Simulation summary

Crystal	Space group	Case	Theory	Theoretical energy gap Eg of the underlying band structure [eV]
BeGeN2	P21	temperature: 300, carriers: holes, doping: 18	r2SCAN's bands with HSE06's correction to the gap (without spin-orbit coupling)	5.04